crystal & method & harmonic average of the effective mass of holes over crystal directions [m_e] \\
\hline
NaCl-type SeSr & revPBE & 0.455 \\